Computed values

formula  space group  system  theory  result  observed
PtNi3Ge2Si2  Pm, monoclinic  -  DFT-PBEsol  min. Ge–1NN distance 2.369 Å; maximum first-shell Ge–neighbour separation r_max 2.778 Å  -
ordered In0.5Ga0.5N  P3m1, trigonal  +2% biaxial strain in the (0001) plane, other dimensions held  SevenNet-l3i5 (machine-learned potential)  strain energy 11.04 meV per atom; avg. in-plane stress (+ = tension) 6.098 GPa  -
ScAlO3  R3m  -  DFT-PBEsol  hole conductivity effective mass (directional harmonic mean) 0.869 m_0; Voigt–Reuss–Hill shear modulus 97.03 GPa; Young's modulus E in the Hill approximation 251.5 GPa; single-crystal elastic constant C11 321.5 GPa; single-crystal elastic constant C12 154.3 GPa  ScAlO3 (perovskite, Pnma): shear modulus = 140 GPa (isotropic aggregate value)
Ag2In2SeTe3  Pm  Pm order with 50% unlike pairs  r2SCAN+rVV10  electronic DOS in a window of about ±0.4 eV centered on the Fermi energy 0.161 states/eV per atom  -